First-principles data

crystal; case; theory; remark; result
amorphous InGaZnO_x (In/Ga/Zn molar ratio 3/1/2); O atom (bonded to 2 In and 2 Zn at 1.99 to 2.15 Å), defect-free, quenched sample 1; r²SCAN with semicore states; "such values missed their lab check; a learned potential made the glass"; ¹⁷O C_Q 1.71 MHz
InGaZnO4 (amorphous); "O atom (bonded to 2 In and 1 Ga; to 2 In, 1 Ga and 1 Zn without the defect; 3.46 Å from the defect) at interstitial H (charge -1; as a hydroxyl; nearest metals Zn at 2.3 Å, Ga at 2.3 Å, In at 2.6 Å, Ga at 2.7 Å and Ga at 3.2 Å)"; r2SCAN meta-GGA; "such values missed their lab check; a learned potential made the glass; it may ionize in a larger cell; metals trap two of the electrons, and in HSE06 such forms are almost never as stable as charge +1; includes a lasting rearrangement of the glass"; "¹⁷O C_Q 4.54 MHz; electric field gradient asymmetry parameter 0.24"
amorphous InGaZnO_x (In/Ga/Zn molar ratio 3/1/1); "O atom (bonded to 3 In; 3.59 Å from the defect) at an O vacancy (charge 0; the missing O was bonded to 1 In and 2 Ga; nearest metals Ga at 1.6 Å, In at 1.7 Å, Ga at 2.4 Å, Zn at 2.6 Å and In at 3.4 Å)"; r2SCAN meta-GGA; "such values missed their lab check; a learned potential made the glass"; "¹⁷O C_Q 3.16 MHz; electric field gradient asymmetry parameter 0.05"
In-Zn-O in the amorphous phase (In:Zn at. ratio 1:1); "O atom (bonded to 4 In; 3.81 Å from the defect) at an O vacancy holding one H (charge +1; as H on metal; the missing O was bonded to 3 In and 1 Zn; nearest metals Zn at 2.0 Å, In at 2.2 Å, In at 2.2 Å, In at 2.7 Å and Zn at 3.3 Å)"; r2SCAN meta-GGA; "such values missed their lab check; a learned potential made the glass"; "¹⁷O C_Q -1.62 MHz; electric field gradient asymmetry parameter 0.19"
amorphous InGaZnO_x (In/Ga/Zn molar ratio 1/2/1); "O atom (bonded to 2 In and 1 Ga; 3.37 Å from the defect) at interstitial H (charge -1; as a hydroxyl; nearest metals Ga at 2.4 Å, In at 2.5 Å, Ga at 3.0 Å, In at 3.3 Å and Ga at 3.3 Å)"; LAK on r²SCAN geometries; "such values missed their lab check; a learned potential made the glass; metals trap two of the electrons, and in HSE06 such forms are almost never as stable as charge +1; includes a lasting rearrangement of the glass"; ¹⁷O C_Q 5.03 MHz
Ga2O3 (amorphous); "O atom (bonded to 3 Ga; 2.94 Å from the defect) at an O vacancy (charge 0; the missing O was bonded to 3 Ga; nearest metals Ga at 1.3 Å, Ga at 1.7 Å, Ga at 3.0 Å, Ga at 3.2 Å and Ga at 3.3 Å)"; HSE06 on r²SCAN geometries; "such values missed their lab check; a learned potential made the glass; includes a lasting rearrangement of the glass"; ¹⁷O C_Q 5.28 MHz
amorphous In-Ga-Zn oxide (In:Ga:Zn = 4:2:3); O atom (bonded to 1 In and 2 Ga at 1.82 to 2.24 Å), defect-free, quenched sample 4; HSE06 on r²SCAN geometries; "such values missed their lab check; a learned potential made the glass"; ¹⁷O C_Q 5.36 MHz
amorphous In-Ga-Zn oxide (In:Ga:Zn = 1:3:2); "O atom (bonded to 2 Ga and 2 Zn; 3.27 Å from the defect) at an O vacancy holding one H (charge -1; as H on metal; the missing O was bonded to 2 Ga and 1 Zn; nearest metals Zn at 1.2 Å, Ga at 1.8 Å, Ga at 2.2 Å, Zn at 3.1 Å and Zn at 3.6 Å)"; LAK on r²SCAN geometries; "such values missed their lab check; a learned potential made the glass; metals trap two of the electrons, and in HSE06 such forms are almost never as stable as charge +1; includes a lasting rearrangement of the glass"; ¹⁷O C_Q 2.12 MHz
amorphous In-Ga-Zn oxide (In:Ga:Zn = 2:2:1); O atom (bonded to 1 In, 1 Ga and 1 Zn at 1.83 to 2.21 Å), defect-free, quenched sample 3; LAK on r²SCAN geometries; "such values missed their lab check; a learned potential made the glass"; ¹⁷O C_Q 5.43 MHz
In-Zn-O in the amorphous phase (In:Zn at. ratio 1:3); O atom (bonded to 1 In and 3 Zn at 2.00 to 2.16 Å), defect-free, quenched sample 1; r²SCAN with semicore states; "such values missed their lab check; a learned potential made the glass; the sign means little, as η is near 1"; ¹⁷O C_Q 1.85 MHz
amorphous In-Ga-Zn oxide (In:Ga:Zn = 2:1:2); "O atom (bonded to 2 In and 1 Zn; 3.10 Å from the defect) at interstitial H (charge -1; as a hydroxyl; nearest metals Zn at 2.3 Å, In at 2.5 Å, Zn at 2.5 Å, In at 2.6 Å and Ga at 2.7 Å)"; HSE06 on r²SCAN geometries; "such values missed their lab check; a learned potential made the glass; it may ionize in a larger cell; metals trap two of the electrons, and in HSE06 such forms are almost never as stable as charge +1; includes a lasting rearrangement of the glass"; ¹⁷O C_Q 4.47 MHz
amorphous InGaZnO_x (In/Ga/Zn molar ratio 2/1/1); "O atom (bonded to 2 In and 1 Ga; 3.14 Å from the defect) at an O vacancy holding one H (charge -1; as H on metal; the missing O was bonded to 2 Ga and 1 Zn; nearest metals Ga at 1.7 Å, Ga at 1.9 Å, Zn at 2.4 Å, Ga at 2.6 Å and Ga at 3.7 Å)"; HSE06 on r²SCAN geometries; "such values missed their lab check; a learned potential made the glass; the structure isn't a minimum in HSE06; metals trap two of the electrons, and in HSE06 such forms are almost never as stable as charge +1"; ¹⁷O C_Q 4.89 MHz
amorphous Ga-Zn oxide (Ga:Zn = 5:1); O atom (bonded to 1 Ga and 3 Zn at 1.85 to 2.08 Å), defect-free, quenched sample 1; HSE06 on r²SCAN geometries; "such values missed their lab check; a learned potential made the glass"; ¹⁷O C_Q 2.91 MHz
amorphous In-Ga-Zn oxide (In:Ga:Zn = 1:1:2); "O atom (bonded to 1 In and 3 Zn; 3.33 Å from the defect) at an O vacancy (charge 0; the missing O was bonded to 1 In, 1 Ga and 2 Zn; nearest metals Zn at 1.6 Å, Zn at 1.7 Å, In at 2.1 Å, Ga at 2.9 Å and Ga at 3.7 Å)"; HSE06 on r²SCAN geometries; "such values missed their lab check; a learned potential made the glass; includes a lasting rearrangement of the glass"; ¹⁷O C_Q 2.20 MHz
amorphous InGaZnO_x (In/Ga/Zn molar ratio 10/1/1); "O atom (bonded to 2 In, 1 Ga and 1 Zn; 3.96 Å from the defect) at interstitial H (charge -1; as H on metal; nearest metals In at 1.8 Å, In at 2.1 Å, Ga at 2.9 Å, In at 3.6 Å and In at 3.7 Å)"; r2SCAN meta-GGA; "such values missed their lab check; a learned potential made the glass; usually not the lowest form at this charge"; "¹⁷O C_Q 1.91 MHz; electric field gradient asymmetry parameter 0.76"
amorphous In-Ga-Zn oxide (In:Ga:Zn = 5:1:6); "O atom (bonded to 2 In, 1 Ga and 1 Zn; 3.46 Å from the defect) at an O vacancy (charge 0; the missing O was bonded to 3 In; nearest metals In at 1.3 Å, In at 2.2 Å, In at 3.0 Å, Zn at 3.3 Å and In at 3.3 Å)"; LAK on r²SCAN geometries; "such values missed their lab check; a learned potential made the glass; includes a lasting rearrangement of the glass"; ¹⁷O C_Q -1.74 MHz
amorphous In-Ga-Zn oxide (In:Ga:Zn = 1:4:1); "O atom (bonded to 1 In and 2 Ga; 3.60 Å from the defect) at interstitial H (charge +1; as a hydroxyl; nearest metals Ga at 2.4 Å, Ga at 2.5 Å, Ga at 2.6 Å, Ga at 2.6 Å and In at 2.7 Å)"; r2SCAN meta-GGA; "such values missed their lab check; a learned potential made the glass"; "¹⁷O C_Q 3.96 MHz; electric field gradient asymmetry parameter 0.59"
Ga-Zn-O in the amorphous phase (Ga:Zn at. ratio 1:2); "O atom (bonded to 1 Ga and 2 Zn; 3.36 Å from the defect) at an O vacancy holding one H (charge -1; as H on metal; the missing O was bonded to 4 Zn; nearest metals Zn at 1.6 Å, Zn at 1.8 Å, Zn at 1.9 Å, Zn at 2.1 Å and Zn at 2.9 Å)"; r2SCAN meta-GGA; "such values missed their lab check; a learned potential made the glass; it may ionize in a larger cell; metals trap two of the electrons, and in HSE06 such forms are almost never as stable as charge +1"; "¹⁷O C_Q 4.56 MHz; electric field gradient asymmetry parameter 0.31"
In-Ga-O in the amorphous phase (In:Ga at. ratio 1:1); O atom (bonded to 2 In and 2 Ga at 1.96 to 2.31 Å), defect-free, quenched sample 2; HSE06 on r²SCAN geometries; "such values missed their lab check; a learned potential made the glass"; ¹⁷O C_Q -0.72 MHz
amorphous In2O3; "O atom (bonded to 3 In; 3.85 Å from the defect) at an O vacancy holding one H (charge +1; as H on metal; the missing O was bonded to 3 In; nearest metals In at 1.9 Å, In at 2.0 Å, In at 2.9 Å, In at 3.6 Å and In at 3.7 Å)"; r2SCAN meta-GGA; "such values missed their lab check; a learned potential made the glass"; "¹⁷O C_Q 4.91 MHz; electric field gradient asymmetry parameter 0.66"
Ga-Zn-O in the amorphous phase (Ga:Zn at. ratio 1:5); O atom (bonded to 4 Zn at 1.95 to 2.02 Å) (the lower in coupling of 2 such), defect-free, quenched sample 1; r²SCAN with semicore states; "such values missed their lab check; a learned potential made the glass"; ¹⁷O C_Q 0.85 MHz
amorphous InGaZnO_x (In/Ga/Zn molar ratio 1/3/6); "O atom (of a hydroxyl; neighbours Zn at 1.97 Å (which has 4 O), Zn at 2.18 Å (4 O), In at 2.20 Å (6 O); H at 0.974 Å; 0.97 Å from the defect) at interstitial H (charge -1; as a hydroxyl; nearest metals Zn at 2.5 Å, Zn at 2.6 Å, In at 2.7 Å, Ga at 3.0 Å and Zn at 3.0 Å)"; r2SCAN meta-GGA; "such values missed their lab check; a learned potential made the glass; it may ionize in a larger cell; metals trap two of the electrons, and in HSE06 such forms are almost never as stable as charge +1; includes a lasting rearrangement of the glass"; "¹⁷O C_Q -6.20 MHz; electric field gradient asymmetry parameter 0.72"